Calculated properties

Q: What does RPA@PBEsol give for CoNi4Pd3 in Cmmm (remark: doubtful: it includes the strain energy of another functional's geometry)?
A: The formation energy is -0.03 eV/atom.

Task: estimate the PET-MAD-S 1.6 (machine-learned potential) result for CaLaLiSSe2 in No. 63.
Answer: formation energy -2.07 eV/atom

Q: What does hybrid DFT (HSE06) give for Pd2C in I4/mcm (remark: doubtful)?
A: The formation energy is 0.87 eV/atom.

Task: estimate the mBEEF result for Al4CoRh in No. 65 (remark: doubtful: it includes the strain energy of another functional's geometry).
Answer: formation energy -0.67 eV/atom

Task: estimate the DFT (r2SCAN) result for AgCuLiTaTe4 in No. 16.
Answer: formation energy -0.48 eV/atom

Q: What does hybrid DFT (HSE06) give for Mg4Pt3Zn in No. 123 (remark: doubtful: it includes the strain energy of another functional's geometry)?
A: The formation energy is -0.78 eV/atom.

Task: estimate the vdW-DF-C09 result for C3Cr2Hf2 in No. 160 (remark: doubtful: it includes the strain energy of another functional's geometry).
Answer: formation energy -0.45 eV/atom

Q: What does DFT (LDA) give for CFN in No. 107?
A: The formation energy is -0.10 eV/atom.

Task: estimate the MACE-MPA-0 (machine-learned potential) result for ordered K0.5Li0.5Sn2I5 in No. 97.
Answer: formation energy -0.81 eV/atom

Q: What does PET-OMat-S (machine-learned potential) give for CeCu2P2 in No. 139?
A: The formation energy is -0.73 eV/atom.

Task: estimate the hybrid DFT (HSE06) result for CoNiTa in No. 63.
Answer: formation energy -0.01 eV/atom

Task: estimate the rMS-RPBEl result for Bi2O6Pb in No. 162 (remark: doubtful: it includes the strain energy of another functional's geometry).
Answer: formation energy -0.70 eV/atom

Q: What does DFT (LDA) give for AsBrPbSr in No. 160?
A: The formation energy is -1.24 eV/atom.

Task: estimate the DFT-PBEsol result for SrTiO3 (STO) in No. 160.
Answer: formation energy -3.28 eV/atom
Measurements on SrTiO3 (Pm-3m) find a formation enthalpy of -1672.4 kJ/mol (298 K).

Q: What does DFT (r2SCAN) give for Hf3Mn4Nb in No. 47 (remark: doubtful: it includes the strain energy of another functional's geometry)?
A: The formation energy is 0.04 eV/atom.

Task: estimate the WC result for BiKMg in No. 129.
Answer: formation energy -0.52 eV/atom

Q: What does DFT (r2SCAN) give for Mo5Ti3 in No. 123?
A: The formation energy is -0.12 eV/atom.

Q: What does DFT (r2SCAN) give for YScCu2O2Se2 in P4mm?
A: The formation energy is -2.12 eV/atom.

Q: What does PET-MAD-S 1.6 (machine-learned potential) give for SrAuSn2 in Cmcm?
A: The formation energy is -0.60 eV/atom.

Task: estimate the DFT (r2SCAN) result for Al3As3Ga4Sb4 in No. 160.
Answer: formation energy -0.32 eV/atom

Q: What does DFT (r2SCAN) give for ordered Mg0.2Hg0.2Zn0.6Te in No. 44?
A: The formation energy is -0.58 eV/atom.

Task: estimate the rMS-RPBEl result for BaGa3H3Ra2Si3 in No. 146.
Answer: formation energy -0.33 eV/atom

Task: estimate the OFR2 result for ordered SrCuSn0.5Ge1.5 in No. 38 (remark: doubtful: it includes the strain energy of another functional's geometry).
Answer: formation energy -0.44 eV/atom

Task: estimate the hybrid DFT (HSE06) result for BaTiP2 in P4/nmm (remark: doubtful: it includes the strain energy of another functional's geometry).
Answer: formation energy -1.18 eV/atom